DFT results

## monoclinic ZrO2 (P21/c), As on O's site, threefold O site, charge +5, As relaxed off the site, like an interstitial beside a vacancy
HSE06 results
minimum principal value of the onsite force-constant tensor Φii of the arsenic atom: 16.8 eV/Å²
As self-force constant in the principal direction of intermediate stiffness: 24.1 eV/Å²
on-site spring constant k_max of arsenic in the direction of greatest stiffness: 43.4 eV/Å²